First-principles data

| Compound | System | Functional | Remark | Result |
|---|---|---|---|---|
| clean TiN(100) surface | reaction RuCp2 → C10H9Ru* + H* (by C-H scission, on the surface's metal atoms; RuCp2 = bis(cyclopentadienyl)ruthenium) at a full inhibitor layer of 3-hexyne (bound by hexyne → C6H9* + ½ H2; 2.8 per nm²), less one molecule per cell,, 1.78 nm² periodic slab model | r²SCAN+rVV10 | - | Bader charge of the reacting Ti atom at the transition state 1.84 e; Bader charge of the reacting C atom at the transition state -0.33 e; Bader charge of the reacting H atom at the transition state -0.21 e |
| bare C54 TiSi2(001) surface | reaction Hf(NMe2)4 → Hf(NMe2)3* + NMe2* (Hf(NMe2)4 = tetrakis(dimethylamido)hafnium) at a full inhibitor layer of pyridine (bound by pyridine → C5H4N* + H*; 3.8 per nm²), less one molecule per cell,, 1.57 nm² periodic slab model | r²SCAN+rVV10 | an unconfirmed saddle; the inhibitors move aside, over an unknown barrier; the slab has a lower form | Bader charge of the reacting Ti atom at the transition state 1.41 e; Bader charge of the reacting Hf atom at the transition state 2.36 e; Bader charge of the reacting N atom at the transition state -1.19 e |